- SnVO₄ (space group #13): HSE06 E_f -2.08 eV atom⁻¹
- ScSbTe3 (space group Pnma): r2SCAN E_f -0.77 eV atom⁻¹
- MgB₂O₄ (magnesium metaborate) (space group #60): r2SCAN E_f -2.69 eV atom⁻¹
- BaV₃O₈ (space group #11): r2SCAN+U E_f -2.67 eV atom⁻¹
- GeSeS (space group P21/c): r2SCAN E_f -0.35 eV atom⁻¹
- Sr₂ZnTeO₆ (space group #12): r2SCAN E_f -2.25 eV atom⁻¹
- K₂SnSe₃ (space group #14): r2SCAN+rVV10 E_f -1.04 eV atom⁻¹
- NaCuO2 (space group C2/m): r2SCAN E_f -1.16 eV atom⁻¹
- Fe₃B₂ (space group #127): r2SCAN E_f -0.25 eV atom⁻¹
- ZrS2Br2 (space group C2/m): r2SCAN+rVV10 E_f -1.38 eV atom⁻¹
- V₂MnNi (space group #225): r2SCAN E_f -0.07 eV atom⁻¹
- V3W3Si2 (space group Pmm2): r2SCAN+rVV10 E_f -0.38 eV atom⁻¹
- PdSbTe (space group P213): r2SCAN E_f -0.37 eV atom⁻¹
- Cr2Ir (space group Fd-3m): r2SCAN E_f 0.05 eV atom⁻¹
- LaPrMn₄Si₄ (space group #123): r2SCAN E_f -0.62 eV atom⁻¹
- La₂NCl (space group #166): r2SCAN E_f -1.85 eV atom⁻¹